DFT results

## Hg3Zn2Se5 in R3m
DFT-r2SCAN results
calculated band gap: 0.00 eV

## Bi₂CaO₆ in P3̄1m
DFT-r2SCAN results
formation energy: -1.50 eV/atom